Computed values

La-Hf-Sn compound LaHfSn3 (space group P6_3/mmc, hexagonal) / r²SCAN / enthalpy of formation -0.56 eV per atom
MgGa2O4 (space group Cm) / r²SCAN / ratio of bulk to shear moduli (K/G) 1.98 / longitudinal wave velocity 7.78 km s⁻¹ / transverse speed of sound 4.27 km s⁻¹ / Debye-averaged speed of sound 4.76 km s⁻¹ / Debye temperature (Θ_D) 654 K / minimal lattice thermal conductivity (k_min) 1.9 W/m·K